| Compound | Space group | Theory | Result |
|---|---|---|---|
| InGa3Se4 | No. 186 | r2SCAN+rVV10 | atomic volume 25.7 Å^3/atom |
| AgCuZrSe3 | No. 63 | r²SCAN | average electron effective mass 0.56 m_e |
| Ag5Au7 | No. 12 | r²SCAN | average Ag Bader charge 0.23 e; average Au Bader charge -0.16 e |
| TiNb2Sn | No. 131 | r²SCAN | formation energy per atom -0.25 eV/atom |
| ZrTiCu2Si4 | No. 99 | r²SCAN | Cu–Si nearest-neighbor distance 2.38 Å; shortest Si–Si bond length 2.57 Å; Ti–Si nearest-neighbor distance 2.65 Å; Zr–Si nearest-neighbor distance 2.74 Å |
| FeSi-type OsSi | - | r2SCAN shifted to the HSE06 gap | refractive index extrapolated to infinite wavelength 4.31; high-frequency dielectric constant 18.6; n(589 nm) 4.48; threshold energy for direct absorption of 1 per micrometer 1.19 eV; computed absorption onset relative to the band gap 0.05 eV; threshold energy for direct absorption of 10 per micrometer 1.61 eV |
| KYMnSe3 | No. 63 | r2SCAN+rVV10 | EFG Vzz (K) -0.112 ×10²¹ V/m²; K quadrupolar asymmetry parameter ηQ 0.84; unsigned quadrupole coupling constant (QCC) of K 0.163 MHz; highest-frequency K NQR line 0.091 MHz; EFG Vzz (Y) 4.03 ×10²¹ V/m²; Y quadrupolar asymmetry parameter ηQ 0.32 |
| AgCu3F9 | No. 11 | r²SCAN | compression modulus 72 GPa |